[PET-OMat-S (machine-learned potential)] ZrAg (Pm3̄m): relative total energy (P4/nmm phase taken as zero) = 145.6 meV atom⁻¹
[r²SCAN] AgI (Fm-3m) (remark: doubtful: it includes the strain energy of another functional's geometry): relative total energy (P4/nmm phase taken as zero) = 16.40 meV atom⁻¹